DFT results

| formula | case | method | remark | ETS − EIS without zero-point energy [eV] |
|---|---|---|---|---|
| outward diffusion of Cl at the Si-terminated C54-TiSi2(111) surface | axes a < b < c, 1.5 Cl atoms/nm², from its most stable site 2.15 to 4.3 Å deep to that on the surface | rev-vdW-DF2 | not checked against measurements; the clean surface is partly reconstructed; metastable, as a structure with a displaced host atom lies over 1 eV lower; the saddle leads to a state with a displaced host atom; not the effective barrier, as the route passes a lower minimum that would trap the atom | 0.07 |
| oxygen ingress at the (100) face of rhodium | 1.7 × 10¹⁴ O atoms/cm², migration from the most favorable site no deeper than 2.15 Å to the most favorable one 2.15–4.3 Å deep | RPBE on rescaled rev-vdW-DF2 geometries | not checked against measurements; the saddle leads to a state with a displaced host atom; not the effective barrier, as the route passes a lower minimum that would trap the atom | 2.16 |
| outward hopping of B atoms at the CoSi(100) surface with Co/Si termination | 1.3 × 10¹⁴ B atoms/cm², migration from the most favorable site 2.15–4.3 Å deep to the most favorable one no deeper than 2.15 Å | rev-vdW-DF2 | not checked against measurements; metastable, as a structure with a displaced host atom lies lower; the saddle leads to a state with a displaced host atom; not the effective barrier, as the route passes a lower minimum that would trap the atom | 0.09 |
| near-surface P out-diffusion in Ru(10-10) | 1.4 P nm⁻², emergence from the most stable subsurface site (2.15–4.3 Å deep) to the most stable surface site | r2SCAN+rVV10 on rescaled rev-vdW-DF2 geometries | not checked against measurements; metastable, as a structure with a displaced host atom lies over 1 eV lower; the saddle leads to a state with a displaced host atom; not the effective barrier, as the route passes a lower minimum that would trap the atom | 0.01 |